{"compound": "acid dissociation [Pb(C3H4N2)(H2O)5]²⁺ ⇌ [Pb(C3H4N2)(OH)(H2O)2]⁺ + 2 H2O + H⁺ in water", "system": "ligand, in any protonation state: pyrazole", "method": "PBE0-D3(BJ)/SMD//B3LYP-D4 with 12 explicit outer waters", "remark": "the same calculation in ωB97M-V/SMD missed its lab check; the method's mean absolute error on like measurements is 2.2 log units", "pKa at 25 °C": 5.1}
{"compound": "proton dissociation step [Fe(OH)(H2O)5]^2+ <=> [Fe(OH)2(H2O)4]^+ + H^+ in water", "method": "ωB97M-V/SMD//B3LYP-D4 with 12 explicit outer waters", "remark": "this method missed its lab check; the method's mean absolute error on like measurements is 1.6 log units", "pKa at 25 °C": 3.6, "standard Gibbs energy of reaction at 25 °C [kJ/mol]": 20.6}
{"compound": "the aqueous equilibrium [Hf(OH)5(H2O)]⁻ ⇌ [Hf(OH)6]²⁻ + H⁺", "method": "r²SCAN-D4/SMD//B3LYP-D4 with 12 explicit outer waters", "remark": "the same calculation in ωB97M-V/SMD missed its lab check; the method's mean absolute error on like measurements is 2.6 log units; a structure keeps a stray imaginary mode", "pKa at 25 °C": 8.3}
{"compound": "the aqueous equilibrium [Cu(C6H5O2)(H2O)3]⁺ ⇌ [Cu(C6H4O2)(H2O)2] + H2O + H⁺", "system": "ligand, in any protonation state: catecholate", "method": "ωB97M-V/SMD//B3LYP-D4 with 12 explicit outer waters", "remark": "this method missed its lab check; the method's mean absolute error on like measurements is 1.6 log units; a structure keeps a stray imaginary mode; a ligand is largely a radical, so the oxidation state is only formal", "pKa at 25 °C": 6.7, "standard Gibbs energy of reaction at 25 °C [kJ/mol]": 38.3}
{"compound": "acid ionization [Rh(OH)3(H2O)3](aq) ⇌ H⁺(aq) + [Rh(OH)4(H2O)2]⁻(aq)", "method": "LC-ωPBE-D3(BJ)/SMD//B3LYP-D4 with no outer waters and a literature proton hydration energy", "remark": "the same calculation in ωB97M-V/SMD missed its lab check; the method's mean absolute error on like measurements is 4.1 log units", "pKa at 25 °C": 12.6}
{"compound": "protolytic equilibrium [GeF2(OH)2(H2O)2] ⇌ H⁺ + [GeF2(OH)3]⁻ + H2O in aqueous medium", "method": "ωB97M-V/SMD//B3LYP-D4 with no outer waters and a literature proton hydration energy", "remark": "this method missed its lab check; the method's mean absolute error on like measurements is 4.1 log units", "pKa at 25 °C": -6.1, "standard Gibbs energy of reaction at 25 °C [kJ/mol]": -35.1}
{"compound": "formation of neutral [Sr(OH)2(H2O)6] and H⁺ from the [Sr(OH)(H2O)7]⁺ cation in water", "method": "ωB97M-V/SMD//B3LYP-D4 with no outer waters and a literature proton hydration energy", "remark": "this method missed its lab check; the method's mean absolute error on like measurements is 4.1 log units", "pKa at 25 °C": 15.7, "standard Gibbs energy of reaction at 25 °C [kJ/mol]": 89.6}
{"compound": "formation of neutral [Au(OH)3(H2O)] and H⁺ from the [Au(OH)2(H2O)2]⁺ cation in water", "method": "LC-ωPBE-D3(BJ)/SMD//B3LYP-D4 with no outer waters and a literature proton hydration energy", "remark": "the same calculation in ωB97M-V/SMD missed its lab check; the method's mean absolute error on like measurements is 4.1 log units", "pKa at 25 °C": -1.1}